[PBEsol+D3(BJ)] SiO2, (0001) surface slab, about 7 Å thick: ionization potential = 8.7 eV